Computed values

reaction Al(CH3CH(CH2)CH3)2(Me-amd)* → Al(CH3CH(CH2)CH3)(Me-amd)* + CH3CH(CH2)CH3* on Al-terminated Ni2Al3(10-11), Me-amd: N,N'-dimethylacetamidinate; optB88-vdW//rev-vdW-DF2 (remark: this method puts whole depositions too far uphill); reaction energy (each species adsorbed separately): -0.96 eV